{"compound": "ZnAlSb2", "space_group": "I-42d, #122", "method": "r2SCAN+rVV10", "density of states at the Fermi level with spin-orbit coupling [per eV per atom]": 0.51}
{"compound": "ordered Sr0.5Ca0.5YTe2", "space_group": "P2/m, #10", "method": "r2SCAN+rVV10", "density of states at the Fermi level with spin-orbit coupling [per eV per atom]": 0.44}
{"compound": "Ga3AsTe3", "space_group": "Cm", "method": "r2SCAN+rVV10", "density of states at the Fermi level with spin-orbit coupling [per eV per atom]": 0.003}
{"compound": "Ag2PbMnBr8", "space_group": "P2/m, #10", "method": "r2SCAN+U+rVV10", "density of states at the Fermi level with spin-orbit coupling [per eV per atom]": 0.57}